r2SCAN+rVV10 gives layered hexagonal GaN with Zr donors on 18.8% of the cation sublattice and compensating metal-site vacancies on 6.25% of it, flat layers imposed (stress-free, one quasi-random Ga36Zr9N48 cell) (remark: not checked against measurements) a lattice constant a of 3.375 Å and a lattice constant c of 4.736 Å.
HSE06-D3(BJ)//r2SCAN+rVV10 gives the reaction O-H* + AlEt3 → O-AlEt2* + C2H6 (AlEt3 = triethylaluminium) at a full inhibitor layer of (dimethylamino)trimethylsilane (bound by SiMe3(NMe2) + H* → SiC3H9* + C2H7N; 0.7 per nm²) on model SiOCH: methylated a-SiO2, 2.8 Si-CH3 nm⁻², 1.4 OH nm⁻² (1.45 nm² cell) (remark: not checked against measurements; one patch of a glass that a learned potential made; the slab may have a lower form) a transition-state energy (relative to the separated reactants) of 0.49 eV, an activation barrier (from the adsorbed state) of 1.31 eV, a shift of the transition-state energy by the inhibitor (inhibited less uninhibited surface, each at its best site) of 1.32 eV, a reaction energy (from the separated reactants to the adsorbed products) of -1.73 eV and a reaction energy (from the separated reactants to the separated products) of -1.36 eV.
RPBE//rev-vdW-DF2 predicts that cyclo[CH(SiCl2)CHCHCHCH] adsorbed on Ni/Si-terminated NiSi(010) (axes b < a < c) (remark: the same calculation in rev-vdW-DF2 missed its lab check) has a formation energy (against HCl(g), SiH4(g), CH4(g) and H2(g)) of 4.19 eV.
HISS gives interstitial hydrogen in amorphous indium zinc oxide (In:Zn = 1:5) (150-atom sample no. 4, Fermi level at the conduction band minimum, against ½H2) (remark: a learned potential made the glass; not checked against measurements; includes a lasting rearrangement of the glass) a formation energy at the most stable site (charge -1, as a hydroxyl beside two trapped electrons) of 0.23 eV.
r²SCAN gives a freestanding 3.01 nm thick membrane with (110) surface orientation, made of cobalt disilicide (space group Fm-3m) (16 atomic layers) (remark: not checked against measurements) an excess energy over the bulk crystal (0 K) of 0.101 eV/atom and an excess energy per nominal surface area (0 K) of 1.94 J/m².
r2SCAN-D4//ωB97X-D3(BJ) gives the gas-phase dissociative ionization e⁻ + AsHPh → AsPh⁺ + H + 2 e⁻ (remark: not checked against measurements) a thermochemical threshold energy at 0 K of 10.64 eV.
r²SCAN predicts that monoclinic (P21/c) ZrO2 with Lu on 3.12% of the cation sites and Ta on 3.12% of the cation sites (stress-free, one quasi-random Zr30LuTaO64 cell) (remark: not checked against measurements) has a computed band gap (counting any defect levels) of 4.02 eV.
PBEsol + non-self-consistent spin-orbit coupling on rescaled r2SCAN geometries predicts that a freestanding [110]-oriented nanowire, 1.03 nm in diameter, of silver (space group Fm-3m) (14 atoms per repeat, 300 K, current along the wire) (remark: not checked against measurements) has a ballistic conductance (Fermi level shifted by -0.2 eV) of 9.85 G₀, a ballistic conductance (Fermi level shifted by -0.1 eV) of 9.95 G₀, a ballistic conductance (Fermi level shifted by +0.1 eV) of 9.91 G₀ and a ballistic conductance (Fermi level shifted by +0.2 eV) of 10.2 G₀.
r²SCAN gives D022 VNi3 (space group I4/mmm) (remark: not checked against measurements) an electron-phonon coupling constant λ of 0.189, a transport electron-phonon coupling constant λ_tr (along a) of 0.205, a transport electron-phonon coupling constant λ_tr (along c) of 0.188 and a logarithmic average phonon energy ω_log of 24.9 meV.
optB88-vdW//rev-vdW-DF2 gives the step in which adsorbed CH3CH and adsorbed O react to give adsorbed CH2CH and adsorbed OH on Ru(0001) (remark: the same calculation in rev-vdW-DF2 missed its lab check) an activation barrier from the separately adsorbed reactants of 1.46 eV.
r2SCAN+rVV10//rev-vdW-DF2 gives SiF2I2 adsorbed on the Si-terminated (112) surface of tetragonal MoSi2 (remark: the same calculation in rev-vdW-DF2 missed its lab check) an adsorption energy (negative if bound) of -0.56 eV and a formation energy (against HF(g), SiH4(g), HI(g) and H2(g)) of -4.55 eV.
r²SCAN predicts that Si migration by the vacancy mechanism in RuAl (space group Pm-3m) (on Al's site, paired with a vacancy of Al) (remark: a structure wasn't relaxed in its final electronic state) has a Bader charge of Si (in the lowest state) of 0.60 e, a magnetic moment of Si (in the lowest state) of 0.01 μB, a relaxation volume (in the lowest state) of -3.0 Å³, a shortest Si-Ru distance (in the lowest state) of 2.49 Å and a shortest Si-Al distance (in the lowest state) of 3.00 Å.
r2SCAN molecular dynamics gives one impact of a neutral 35 eV Ar atom on clean Cu(111) (incident along the normal, aimed at a point 0.1 Å from the highest Cu atom, on a line that passes 0.10 Å from Cu at the top and 1.36 Å from Cu 2.1 Å below the top, slab at 0 K, depths below the host's highest atom, negative above it) (remark: one trajectory, not a mean) a kinetic energy of the slab (at 1 fs) of 0.00 eV, a kinetic energy of the slab (at 6 fs) of 0.00 eV, a kinetic energy of the slab (at 11 fs) of 0.00 eV, a kinetic energy of the slab (at 16 fs) of 0.00 eV, a kinetic energy of the slab (at 21.4 fs) of 1.04 eV and a kinetic energy of the slab (at 23.9 fs) of 7.48 eV.
r2SCAN + transition-state theory predicts that H interstitial in amorphous In2O3 (180-atom sample no. 4) (remark: a learned potential made the glass; not checked against measurements) has a ratio of the proton's diffusivity to the deuteron's (at 100 °C) of 2.8, a ratio of the proton's diffusivity to the deuteron's (at 200 °C) of 2.1, a ratio of the proton's diffusivity to the deuteron's (at 300 °C) of 1.8 and a ratio of the proton's diffusivity to the deuteron's (at 400 °C) of 1.6.
rev-vdW-DF2 gives an adatom of Se on free-standing monolayer WSe2 (2H) under 2% biaxial tension (remark: not checked against measurements) a binding energy of the free neutral atom to the sheet (positive if bound) of 1.41 eV.
CCSD(T)//ωB97X-D3(BJ) gives the gas-phase dissociation CH2=CMeCOOMe → CH3OCO + CH3CCH2 (parent molecule: methyl methacrylate) (remark: not checked against measurements) a bond dissociation energy at 0 K of 4.39 eV.
LC-ωPBE gives a Si dangling bond (backed by two Si and one O) near the interface of SiO2 on Si(001) (model 3) (0.7 Å into the Si from interface 2, total charge 0, reaction: Si• + H2O → Si-OH + H) (remark: one path at one site in one model; the released atom ends up bonded, not free; an end point may not be fully relaxed; more than one step, with one saddle converged; not checked against measurements) an energy of the transition state relative to the neutral dangling bond alone and H2O in the gas of 1.16 eV.
HSE06 predicts that N on O's site with added H near the interface of amorphous HfO2 on amorphous InGaZn4O7 (0.5 Å into the amorphous InGaZn4O7 from interface 1) (remark: one site in one model; the passivant doesn't stay bonded at the defect; its depth differs with its charge; this method missed its lab check) has an isotropic N-14 hyperfine coupling of the atom with the most spin (charge state +1) of 27.3 MHz.
r2SCAN with HSE06 band edges predicts that Ni on Al's site in GaAl7N8 (space group Cm) (an ordered alloy, on the 2a site with 4 N neighbours at a mean 1.90 Å) (remark: this method missed its lab check on levels) has a zero phonon line (electron capture at charge 0) of 2.68 eV, a relaxation energy (electron capture at charge 0) of 0.59 eV, a mean phonon energy (electron capture at charge 0) of 86 meV, a lower bound on the Huang Rhys factor (electron capture at charge 0) of 6.8, a classical barrier to nonradiative capture (electron capture at charge 0) of 1.86 eV and an emission width at 300 K (electron capture at charge 0) of 0.55 eV.
r2SCAN-D4/SMD//B3LYP-D4 with no outer waters predicts that the aqueous equilibrium [Sb(OH)6]⁻ + HF ⇌ [SbF(OH)5]⁻ + H2O (remark: not checked against measurements, and ωB97M-V/SMD's mean absolute error on binding constants is 8.1 log units) has a log10 of the equilibrium constant at 25 °C of 8.8.
r2SCAN+rVV10 predicts that the band of the N-H stretch of weakly hydrogen-bonded NH bonded to two Si (one mode per cell) at the reacting site after the step N-H* + SiH2I2 → N-SiH2I* + HI on β-Si3N4(0001) covered with NH2 (6.0 nm⁻²) and NH (6.0 nm⁻²) (1.5 nm² cell) (remark: such values missed their lab check in r2SCAN+rVV10; the product may have lower forms) has a harmonic wavenumber of 3471 cm-1 and a harmonic wavenumber with D in place of H of 2535 cm-1.
rev-vdW-DF2 gives adsorbed CH2CCHCCH on Al/Co-terminated CoAl(110) a zero-point energy change on adsorption of 0.06 eV, a net Bader charge on the adsorbate of -1.77 e, a work function change on adsorption (one adsorbate per 0.91 nm²) of -0.73 eV and a highest harmonic wavenumber of the adsorbate of 3024 cm-1.
GGA-PBEsol predicts that ZrO2 in the polar orthorhombic phase (space group Pca2_1, No. 29) with uncompensated V_O on 3.12% of O sites ((001) film at 0% biaxial strain, Zr32O62 cell, single domain, axis 1 the long one and 3 along the polarization as counted from fluorite) (remark: not checked against measurements) has a piezoelectric constant e33 of -1.92 C/m², a piezoelectric constant e31 of -1.37 C/m², a piezoelectric constant e32 of -1.72 C/m², a piezoelectric constant e15 of -0.23 C/m² and a piezoelectric constant e24 of 0.76 C/m².
LC-ωPBE-D3(BJ)/SMD//B3LYP-D4 predicts that the aqueous oxidation of the Si-Ge bond of SiH2(GeH3)-GeH3 (a cluster model of SiGe) by H2O2 with HCl (3 further explicit waters, etchant at 1 mol/L, its parts already together, one-step oxidation) (remark: this method missed its lab check) has a Gibbs energy of the reactant complex relative to the separated reactants (25 °C) of 29.2 kJ/mol, a Gibbs energy of the transition state relative to the separated reactants (Si-O forms, Ge-O forms, Si-Ge breaks, O-O breaks and H transfer, 25 °C) of 162.2 kJ/mol and a Gibbs energy of the product complex relative to the separated reactants (25 °C) of -393.2 kJ/mol.